formula & space group & theory & result \\
\hline
Mg(BH₄)₂ & F222 & r2SCAN shifted to the HSE06 gap & static refractive index n(0) 1.37; ε_inf 1.87; refractive index at 589 nm 1.38; double refraction at long wavelengths 0.007; birefringence at 589 nm 0.007; Abbe number V_d 45 \\
Hf₂Ru₅GaB₂ & P4/mbm & DFT (r2SCAN) & worst-axis ρ_0λ 21.3 ×10⁻¹⁶ Ω m² \\
ScNi₂In₂ & P4/nmm & DFT (r2SCAN) & nearest-neighbour Ni–In distance 2.47 Å; nearest-neighbour Sc–Ni distance 2.92 Å \\
BaMg₅In₇ & Imm2 & DFT (r2SCAN) & N(E_F) 0.36 per eV per atom \\
Y₂Au₃Sn & Pmm2 & DFT (r2SCAN) & EFG tensor eigenvalue V_zz for Sn 16.6 ×10²¹ V/m²; EFG asymmetry (Sn) 0.29 \\
Pd₂ZrSe₃ & P2₁/m & r2SCAN+rVV10 & cell volume per atom 21.8 Å³/atom \\
SrGeAs₂ & C2/c & r2SCAN+rVV10 & cell volume per atom 26.4 Å³/atom \\
RaMn(PO₄)₂ & C2/m & r2SCAN+U shifted to the HSE06 gap & static refractive index n(0) 1.88; ε_inf 3.54; refractive index at 589 nm 1.95; double refraction at long wavelengths 0.043; birefringence at 589 nm 0.059; Abbe number V_d 16 \\